Calculated properties

Within PBEsol, tetragonal NiCu4 in I4/m (-1.2% equibiaxial strain in (001)) (remark: without LO-TO splitting) is found to have a highest Γ-point phonon frequency of 257 cm-1.
tetragonal Ga2AlAs3 in I-4m2 (at a pressure of 0.5 GPa) was studied in r2SCAN (remark: without LO-TO splitting), where its highest Γ-point phonon frequency equals 384 cm-1.
trigonal As2Se3 (arsenic triselenide) in P-3m1 (at a pressure of 1 GPa) was studied in rev-vdW-DF2 (remark: without LO-TO splitting), where its highest Γ-point phonon frequency equals 252 cm-1.
Within r2SCAN, triclinic Cs2Ag2HfSe3S in P1 (remark: without LO-TO splitting) is found to have a highest Γ-point phonon frequency of 351 cm-1.
PtAg3 in Pm-3m (+3% uniaxial strain along [111]) was studied in PBEsol (remark: without LO-TO splitting), where its highest Γ-point phonon frequency equals 188 cm-1.
tetragonal LaPtGe3 in I4mm (uniaxial [001] strain of +3%) was studied in MACE-MPA-0 (machine-learned potential) (remark: without LO-TO splitting), where its highest Γ-point phonon frequency equals 206 cm-1.
Within rVV10, monoclinic SnTi2Te6 in C2/m (remark: without LO-TO splitting) is found to have a highest Γ-point phonon frequency of 228 cm-1.
Within EAM (force field), L12 Pt3Ag in Pm-3m (remark: without LO-TO splitting) is found to have a highest Γ-point phonon frequency of 188 cm-1.